* Sr₃V₂O₈ (space group No. 166), aluminum-on-vanadium substitution (Al_{V}), 12.5% Al doping: r2SCAN+D3(BJ)-ATM (remark: doubtful: the cell's symmetry or starting geometry may have kept it from a lower structure) maximum atom-resolved spin moment 0.417 Bohr magnetons
* hexagonal delafossite YCuO₂, lithium-on-copper substitution (Li_{Cu}), site fraction 1/8: PBEsol substitution energy E_sub -2.01 eV